Simulation summary

AlB2-type ZrB2 in P6/mmm, dilute Ti impurity
functional: r2SCAN
heat of solution of Ti on Zr's site: -2.90 eV
heat of solution of Ti on Zr's site at saturation: 0.44 eV
change of volume by one atom of Ti on Zr's site: -4.6 Å³
binding energy of Ti on Zr's site with a vacancy: 0.06 eV